{"compound": "OSiO* → SiO* + O* on Al/Sc-terminated Al3Sc(111)", "method": "r²SCAN+rVV10//rev-vdW-DF2", "remark": "not checked against measurements", "reaction energy (each species adsorbed separately) [eV]": -0.23}
{"compound": "elementary step CH2C(CH2)O* + * → CH2C(CH)O* + H* on Ru(10-15)", "method": "rev-vdW-DF2", "remark": "not checked against measurements", "reaction energy (each species adsorbed separately) [eV]": -0.16}
{"compound": "Si(100)-(2×1) surface with every surface dimer terminated by one H per atom", "system": "etch step H(g) → H (on its neighbour Si), with none of the surface's bonds parted (the first reaction of H• near the Si-Si back bond of (*Si)2SiH2; once the site has reacted with 1 H2), A = 1.18 nm² per surface cell", "method": "rev-vdW-DF2//r²SCAN+rVV10", "remark": "not checked against measurements", "reaction energy (from the separated reactants to the product) [eV]": -0.94}
{"compound": "the reaction IrCl(CO)3* + AlH3* → Ir(CO)3* + AlH3Cl* on Al/Ir-terminated IrAl(110)", "method": "r²SCAN+rVV10//rev-vdW-DF2", "remark": "this method puts whole depositions too far uphill; a bond is so stretched that an adsorbate may be little more than its pieces", "reaction energy (each species adsorbed separately) [eV]": -0.93}
{"compound": "formation of surface-bound Ta(N(CH3)2)3 and N(CH3)2 fragments from adsorbed Ta(N(CH3)2)4 on the (110) face of Al3Ta terminated by Al atoms", "method": "r²SCAN+rVV10//rev-vdW-DF2", "remark": "this method puts whole depositions too far uphill", "reaction energy (each species adsorbed separately) [eV]": -1.01}
{"compound": "Cu2O(100) with a bridging OH density of 5.6 nm⁻², as a model of the native oxide on Cu", "system": "reaction O-H* + AlMe2(OiPr) → O-AlMe(OiPr)* + CH4 (AlMe2(OiPr) = isopropoxodimethylaluminium), slab cell with a surface area of 1.43 nm²", "method": "optB88-vdW//r²SCAN+rVV10", "remark": "not checked against measurements", "reaction energy (from the separated reactants to the adsorbed products) [eV]": -2.48, "reaction energy (from the separated reactants to the separated products) [eV]": -2.20, "reaction energy (from the separated reactants to the separated products, with the surface annealed) [eV]": -2.47, "desorption energy of the gaseous product [eV]": 0.28}
{"compound": "non-crystalline silicon oxycarbide containing 9 atom % C but no H (simulation cell Si42C10O64)", "system": "reaction Si-C + H2 → Si-H + H-C of one molecule with one Si-C bond, minimum from a search over such bonds", "method": "r²SCAN on r²SCAN+rVV10 geometries", "remark": "the same calculation in r2SCAN+rVV10 missed its lab check on reaction energies; the glass is a bond-switching model", "reaction energy (from the free gas and the empty glass, negative if favourable) [eV]": -1.23}
{"compound": "dehydrated amorphous SiO2 with 1.4 free OH groups per nm² and strained, exposed Si atoms", "system": "reaction Ru(tmm)(CO)3 → Ru(tmm)(CO)2* + CO (Ru(tmm)(CO)3 = tricarbonyl(trimethylenemethane)ruthenium) at a full inhibitor layer of aniline (bound by aniline → C6H6N* + H*; 1.4 per nm²), less one molecule per cell,, slab cell with a surface area of 1.45 nm²", "method": "ωB97M-V//r²SCAN+rVV10", "remark": "not checked against measurements; one patch of a glass that a learned potential made; the slab has a lower form", "reaction energy (from the separated reactants to the adsorbed products) [eV]": 0.20, "reaction energy (from the separated reactants to the separated products) [eV]": 0.38}
{"compound": "dissociation of adsorbed SiClI3 into SiI3* and Cl* on Si-terminated Mo3Si(110)", "method": "rev-vdW-DF2", "remark": "not checked against measurements", "reaction energy (each species adsorbed separately) [eV]": -0.23}
{"compound": "dissociation of adsorbed CH3CHCHC into CH2CHCHC* and H* on Si-terminated NbSi2(10-12)", "method": "RPBE//rev-vdW-DF2", "remark": "not checked against measurements", "reaction energy (each species adsorbed separately) [eV]": 0.43}
{"compound": "clean tungsten (110) surface", "system": "reaction Hf(OtBu)4 → C16H35HfO4* + H* (by C-H scission; Hf(OtBu)4 = tetrakis(tert-butoxo)hafnium) at a full inhibitor layer of ethanol (bound by EtOH → C2H5O* + ½ H2; 6.7 per nm²), less one molecule per cell,, slab cell with a surface area of 1.48 nm²", "method": "optB88-vdW//r²SCAN+rVV10", "remark": "not checked against measurements; the inhibitors move aside, over an unknown barrier; the reference layer relaxed to a lower form", "reaction energy (from the separated reactants to the adsorbed products) [eV]": 0.30}
{"compound": "reaction cyclo[C(CH2CH3)(O)CHCHCHCHCH]* → PhEt* + O* on Mo(110)", "system": "PhEt: ethylbenzene", "method": "rev-vdW-DF2", "remark": "not checked against measurements", "reaction energy (each species adsorbed separately) [eV]": -1.81}
{"compound": "β-Si3N4(0001) with 6.0 OH and 6.0 NH per nm², carrying the product of O-H* + Ru(EtCp)2 → O-Ru(EtCp)* + EtCpH", "system": "reaction Ru(EtCp)* + H2 → RuH* + EtCpH, slab cell with a surface area of 1.50 nm²", "method": "ωB97M-V//r²SCAN+rVV10", "remark": "not checked against measurements; a structure isn't fully relaxed; the slab has a lower form", "reaction energy (from the separated reactants to the separated products) [eV]": 3.29, "desorption energy of the gaseous product [eV]": 2.98}
{"compound": "TiHCl* → TiH* + Cl* on N/Ti-terminated TiN(100)", "method": "r²SCAN+rVV10//rev-vdW-DF2", "remark": "this method puts whole depositions too far uphill", "reaction energy (each species adsorbed separately) [eV]": 1.44}
{"compound": "the reaction RhO(hfac)* → Rh(hfac)* + O* on Rh(211)", "system": "hfac: hexafluoroacetylacetonate", "method": "rev-vdW-DF2", "remark": "this method puts whole depositions too far uphill", "reaction energy (each species adsorbed separately) [eV]": 0.02}
{"compound": "otherwise H-terminated 4H-SiC(000-1) with bilayer steps", "system": "reaction H(g) + F* → HF(g) (abstraction by a radical) at a surface Si atom at a step's edge, H on an adjacent Si, 2.62 nm² surface cell", "method": "r²SCAN+rVV10", "remark": "not checked against measurements", "reaction energy (from the separated reactants to the separated products) [eV]": 0.74}
{"compound": "the reaction cyclo[CH(CH2CH3)CH2CH2CH2CH2]* → cyclo[C(CH2CH3)CH2CH2CH2CH2]* + H* on Al/Ni-terminated NiAl(110)", "method": "optB88-vdW//rev-vdW-DF2", "remark": "not checked against measurements", "reaction energy (each species adsorbed separately) [eV]": 0.93}
{"compound": "amorphous Ta2O5 with 4.7 OH per nm²", "system": "reaction O-H* + RuCpEt(CO)2 → O-RuEt(CO)2* + CpH (RuCpEt(CO)2 = dicarbonyl(cyclopentadienyl)(ethyl)ruthenium), 1.27 nm² cell", "method": "HSE06-D3(BJ)//r²SCAN+rVV10", "remark": "not checked against measurements; one patch of a glass that a learned potential made; the slab has a lower form", "reaction energy (from the separated reactants to the adsorbed products) [eV]": -0.28, "reaction energy (from the separated reactants to the separated products) [eV]": 0.75, "desorption energy of the gaseous product [eV]": 1.03}
{"compound": "a-WO3 with 4.1 OH/nm² (W native oxide model)", "system": "reaction OH* + aniline → NHPh* + H2O, slab cell with a surface area of 1.46 nm²", "method": "r²SCAN+rVV10", "remark": "not checked against measurements; one patch of a glass that a learned potential made", "reaction energy (from the separated reactants to the separated products) [eV]": 0.01, "reaction energy (from the separated reactants to the separated products, with the surface annealed) [eV]": -0.09}
{"compound": "Langmuir–Hinshelwood reaction between SiH4* and Br* giving SiH3* and HBr* on Si-terminated TiSi(210) (axis convention b < c < a)", "method": "RPBE//rev-vdW-DF2", "remark": "not checked against measurements", "reaction energy (each species adsorbed separately) [eV]": 1.18}
{"compound": "dissociation step Mo(NH3)(CO)4(ad) → Mo(NH3)(CO)3(ad) + CO(ad) on β-Mo2N(001) with mixed Mo/N termination", "method": "optB88-vdW//rev-vdW-DF2", "remark": "this method puts whole depositions too far uphill", "reaction energy (each species adsorbed separately) [eV]": -0.20}
{"compound": "fragmentation of adsorbed SiClCH3 into CH3 and SiCl adspecies on Si-terminated CoSi2(111)", "method": "RPBE//rev-vdW-DF2", "remark": "not checked against measurements", "reaction energy (each species adsorbed separately) [eV]": 0.02}
{"compound": "Re(0001) with 1.0 O per nm² on its terrace", "system": "etch step *ReO2 + *O → ReO3(g) (the Re is an adatom, and takes O from the terrace), 1.05 nm² cell", "method": "rev-vdW-DF2//r²SCAN+rVV10", "remark": "not checked against measurements; the open-shell product is less sure", "reaction energy (to the separated products) [eV]": 5.15, "desorption energy of the gaseous product [eV]": 4.46, "desorption energy of the gaseous product (from its lowest adsorbed form found) [eV]": 4.44}
{"compound": "conversion of the ring species cyclo[CH2CH2CH2CH2CH]* to cyclo[CH2CH2CH2CHCH]* with release of H* onto Si/Ti-terminated Ti5Si3(0001)", "method": "r²SCAN+rVV10//rev-vdW-DF2", "remark": "not checked against measurements; run without spin, with rev-vdW-DF2's change with spin added; the program warned about an electronic state", "reaction energy (each species adsorbed separately) [eV]": -0.75}